L21 Co2GaMn, Mg replacing Co (Mg_Co), 1 of 16 replaced by PBEsol+DMFT -> highest long-lived on-site d-electron moment in the paramagnetic (PM) phase 3.333 μ_B, maximum short-time (τ = 0) d-shell moment 3.530 μ_B
NbW (111) (Fd-3m, no. 227), slab thickness = 7.4 Å by PBEsol+DMFT -> highest long-lived on-site d-electron moment in the paramagnetic (PM) phase 0.219 μ_B, maximum short-time (τ = 0) d-shell moment 1.803 μ_B, mass enhancement m*/m 1.092
Pd9Sn2V (P4/mmm, no. 123) by PBEsol+DMFT -> highest long-lived on-site d-electron moment in the paramagnetic (PM) phase 1.678 μ_B, maximum short-time (τ = 0) d-shell moment 2.406 μ_B
CaCl6Mn, neutral vacancy on the Ca sublattice (V_Ca) in a sheet, supercell of 32 atoms by PBEsol+DMFT -> highest long-lived on-site d-electron moment in the paramagnetic (PM) phase 3.198 μ_B, maximum short-time (τ = 0) d-shell moment 3.413 μ_B
MnTa2W (Fm-3m, no. 225), Cr replacing W (Cr_W), with 25% chromium by PBEsol+DMFT -> highest long-lived on-site d-electron moment in the paramagnetic (PM) phase 0.416 μ_B, maximum short-time (τ = 0) d-shell moment 2.045 μ_B
VSn2, (0001) film, about 7 Å thick, with Ge for the outermost Sn by PBEsol+DMFT -> highest long-lived on-site d-electron moment in the paramagnetic (PM) phase 2.897 μ_B, maximum short-time (τ = 0) d-shell moment 3.224 μ_B
Cs2CuMnCl6 (I4/mmm), neutral H interstitial, 30-atom cell by PBEsol+DMFT (remark: doubtful: differences from other cells or methods may come from unequal k-meshes, smearings or other settings) -> highest long-lived on-site d-electron moment in the paramagnetic (PM) phase 4.812 μ_B, maximum short-time (τ = 0) d-shell moment 4.831 μ_B
Fe2CoPdNi2 (C2/m) by PBEsol+DMFT -> highest long-lived on-site d-electron moment in the paramagnetic (PM) phase 2.155 μ_B, maximum short-time (τ = 0) d-shell moment 2.555 μ_B